DFT results

With r2SCAN+rVV10, we obtain for LiPtTe2 (P-3m1) an energy width of the hyperbolic regime of 0.00 eV, a C*_ab of 4, a L* of 77, an a* (+ red, − green) of -4, a yellowness (b*) of 2 and a smallest principal value of ħω_p of 4.39 eV.

Calculations on CaTi3N4 (R-3m) with r2SCAN meta-GGA yield a K_0 of 238 GPa.

Calculations on the (100) surface of AgTe (Pbca) with r2SCAN+rVV10 yield a surface energy σ of 0.4 J/m².

Calculations on MgSeO4 (Cmcm) with HSEsol yield a calculated smallest valence-to-conduction band separation at the same k-point of 5.62 eV, a density of 3.89 g/cm3 and a formation energy with respect to competing phases of -75 meV per atom.